Calculated properties

1. C15 ZrV2 in Fd-3m: PBE density of states within about 0.2 eV of the Fermi level 2.067 states/eV per atom
2. KSnS2 in R-3m, under uniaxial strain of +3% in the [0001] direction: PBEsol density of states within about 0.2 eV of the Fermi level 0.702 states/eV per atom, mean Fermi velocity 2.592 10⁵ m/s, energy relative to the unstrained cell 3.598 meV/atom, uniaxial stress, positive in tension 1.636 GPa
3. Sr2MnVO6 in P4/mmm, lattice parameters set to Ca2MnVO6 values: PBE density of states within about 0.2 eV of the Fermi level 0.211 states/eV per atom, spin polarisation near the Fermi level -27.22 %, largest spin moment on one atom 2.673 μB
4. CdSiAs2 in R3m, +1.2% biaxial strain in the (0001) plane: PBE density of states within about 0.2 eV of the Fermi level 0.275 states/eV per atom
5. WAs in P63mc: PBEsol density of states within about 0.2 eV of the Fermi level 0.987 states/eV per atom
6. NiAs-type palladium antimonide: rSCAN density of states within about 0.2 eV of the Fermi level 0.412 states/eV per atom, mean Fermi velocity 8.771 10⁵ m/s
7. B2 rhodium aluminide: PBEsol density of states within about 0.2 eV of the Fermi level 0.276 states/eV per atom, mean Fermi velocity 5.631 10⁵ m/s, shear modulus (Hill average) 95.91 GPa, Young's modulus (Hill average) 249.5 GPa, elastic constant C11 305.1 GPa, elastic constant C12 160.4 GPa
8. ZrV2N3 in Immm: PBEsol density of states within about 0.2 eV of the Fermi level 0.714 states/eV per atom
9. strontium digallide in P6/mmm: SCAN density of states within about 0.2 eV of the Fermi level 0.402 states/eV per atom, mean Fermi velocity 6.065 10⁵ m/s
10. HfWN2 in P-6m2, uniaxial ε_[0001] = -2.4%, ε⊥ = 0: PBEsol density of states within about 0.2 eV of the Fermi level 0.371 states/eV per atom
11. LiYCu4 in F-43m: r2SCAN density of states within about 0.2 eV of the Fermi level 0.595 states/eV per atom
12. In4N2PSb in Cm, biaxially strained by +1% in the (001) plane: r2SCAN density of states within about 0.2 eV of the Fermi level 0.183 states/eV per atom, energy relative to the unstrained cell 1.374 meV/atom, mean in-plane stress, positive in tension 0.915 GPa